First-principles data

MgCl2·4H2O (Pbcn) by r2SCAN+rVV10 => mean Mg Bader volume 4.9 Å³, mean O Bader volume 17.7 Å³, mean H Bader volume 2.1 Å³, mean Cl Bader volume 32.4 Å³
Tl2TiW3O12 (R-3m, rhombohedral) by r2SCAN meta-GGA => mean Tl Bader volume 32.9 Å³, mean Ti Bader volume 6.8 Å³, mean W Bader volume 8.5 Å³, mean O Bader volume 14.1 Å³